Simulation summary

At the DFT-r2SCAN level, O-vacancy defect near the interface of an amorphous HfO$_{2}$ film on amorphous In$_{2}$O$_{3}$ (at a depth of 5.0 Å in amorphous In$_{2}$O$_{3}$ from interface 1, 4-fold coordinated by In) (remark: one site in one model; one charge is only metastable; the defect moves or rebonds away from this site; not converged with the cell's size; a lower structure may be missing; the same calculation in HSE06 missed its lab check) shows a thermodynamic transition level ε(+2/0) relative to the valence band maximum of amorphous In$_{2}$O$_{3}$ of 2.21 eV.